DFT results

Calculations on S at the Ru(0001)/N-terminated WC-type TaN(0001) coincidence interface (Γ = 1/1.01 atoms/nm², 16:13 interface supercell, twisted by 13.9°, TaN lattice strained 2.2% and 2.2%) with DFT-r2SCAN (remark: not checked against measurements; an idealized interface, with no sites tried inside the TaN; the fracture surfaces are metastable) yield a free-surface segregation energy from a substitutional site in bulk Ru (negative if bound) (solute on the Ru fracture surface) of -4.76 eV.